DFT results

## Sn2GeSi in Cm, monoclinic, neutral oxygen interstitial (O_i), 24 atoms per supercell, pure elements as reference
PBEsol results
formation energy: -2.26 eV

## Ni5Co2Cu4 in Cm, monoclinic
PBEsol results
density: 9.375 g/cm³
mean distance to the nearest neighbour: 2.433 Å
lattice constant a: 12.63 Å
lattice constant b: 3.498 Å
lattice constant c: 5.526 Å
β of the conventional cell: 105.1 °

## K2Na2SSe in P4mm
r2SCAN results
lattice constant a: 4.652 Å
lattice constant c: 7.572 Å

## HfZr3NbN5 in I4mm, tetragonal, neutral hafnium-on-zirconium antisite (HfZr) (site 3 of 3), supercell size: 50 atoms
PBEsol results
remark: doubtful: the cells may differ in a second way, such as a distortion that only some of them made, so their differences needn't come from the stated change
density of states within about 0.4 eV of the Fermi level: 0.318 states/eV per atom

## Pd8Si2P in C2/m, monoclinic, (110) facet, 3.9 Å thick film
HSEsol results
remark: doubtful: it includes the strain energy of another functional's geometry
surface energy: 1.67 J/m²

## delafossite YCuO2 in R-3m, rhombohedral
DD-RSH-CAM results
calculated widest gap near the Fermi level: 4.972 eV
calculated gap between filled and empty levels: 4.972 eV
measured: YCuO2 (phase not stated): optical gap = 3.5 eV

## corundum-type V2O3 in R-3c
r2SCAN results
density of states within about 0.4 eV of the Fermi level: 0.479 states/eV per atom
spin polarisation near the Fermi level: 99.17 %
largest spin moment on one atom: 1.660 μB
measured: ordered moment = 1.2 μB (for V)

## NbTe3, zirconium-for-niobium substitution (ZrNb) in a sheet, 1-in-8 replacement
PBEsol results
remark: doubtful
work function: 4.85 eV

## Co4PtAl5 in P4/mmm, tetragonal, neutral cobalt vacancy (VCo) (site 2 of 2), 40 atoms per supercell, pure elements as reference
r2SCAN results
formation energy: 1.32 eV

## Sc4NiCu2Ga in R-3m, rhombohedral, (11-20) facet, 9.1 Å thick film
r2SCAN results
surface energy: 1.33 J/m²

## AgSbS2 in P2/c, monoclinic, (001) facet, 16.2 Å thick film
SCAN results
remark: doubtful: it includes the strain energy of another functional's geometry
surface energy: 0.23 J/m²

## ZrAgZn2 in P4/mmm, tetragonal, neutral zirconium-on-silver antisite (ZrAg), 32 atoms per supercell, pure elements as reference
PBEsol results
formation energy: 0.21 eV

## BaGe3 in I4/mmm, tetragonal, calcium-for-barium substitution (CaBa) (12-fold site), 1-in-8 replacement
r2SCAN+SOC results
remark: doubtful: it includes the strain energy of another functional's geometry
substitution energy: 0.48 eV

## Ta2PdS6 in C2/m, monoclinic, chlorine-for-sulfur substitution (ClS) (site 2 of 3), 1-in-18 replacement
HSE06+D3(BJ) results
substitution energy: 0.26 eV

## CsIF6 in R-3
PET-MAD-S 1.6 (machine-learned potential) results
remark: without LO-TO splitting
highest zone-center phonon frequency: 569 cm⁻¹

## PtPd2Te6 in R-3
PBEsol results
volume: 24.1 Å³ per atom

## Nb4AlC2P in P-6m2
HSE06 results
density of states within about 0.2 eV of the Fermi level: 0.316 states/eV per atom

## Sr3RhC3P2N in Pm
PBEsol results
bulk modulus: 31 GPa

## CsYMnBr6 in P312, trigonal, (11-20) facet, 10.5 Å thick film
PBEsol results
ionization potential: 5.61 eV

## MnFeNiGa in F-43m, cubic, (110) facet, 6.0 Å thick film
PBEsol results
remark: doubtful
net magnetic moment: 0.92 μB per atom

## MoPt2Se5Te in Cm
r2SCAN results
remark: doubtful: it includes the strain energy of another functional's geometry
formation energy: -0.36 eV per atom

## BeZnSn2As4 in I-4, (100) surface, 11.4 Å film
HSE06 results
electron affinity: 3.82 eV

## YSc2RhAl3Si2 in Amm2, orthorhombic, neutral rhodium vacancy (VRh), supercell size: 36 atoms
r2SCAN results
mean outward shift of the defect site's first shell of neighbours: -0.019 Å
largest shift of a host atom: 0.186 Å

## Ti3V, (110) film, about 11 Å thick, with Zr for the outermost Ti
HSE06 results
remark: doubtful: the average over energy may be far from the value at the Fermi level itself, and can even change the other way
density of states within about 0.2 eV of the Fermi level: 0.718 states/eV per atom